ilmenite-type MgSnO3 in R-3 by PBE0 => total (electronic + ionic) dielectric constant 10.0; vs experiment: MgSnO3 (phase not stated): static permittivity 33 (ceramic, 293 K, at 1 MHz)
ScAgSn2 in P4/mmm by r2SCAN => crystal density 7.50 g/cc, E_compound − E_competing phases 55 meV per atom, cohesive energy 3.67 eV atom⁻¹, density of states at the Fermi level 0.44 per eV per atom
orthorhombic SrZnO2 in Pnma by PBEsol, with the gap widened to HSE06's => electronic dielectric constant with a scissor shift to the HSE06 band gap 3.7, ε_static (Eg widened to the HSE06 value) 14.4
(100) monoclinic NaLiSi2O5·2H2O surface in C2/c by r2SCAN => valence band maximum below the vacuum level 5.91 eV